First-principles data

GGA-PBEsol gives wurtzite AlN with O on 12.5% of the anion sites and compensating vacancies on 4.17% of the cation sites (stress-free, Al46N42O6 cell, uniform polarization reversal through the layered hexagonal structure) (remark: not checked against measurements) an activation barrier for ferroelectric switching of 162.4 meV per formula unit and an energy difference between the reversed and initial states at fixed dopant positions of 0.0 meV per formula unit.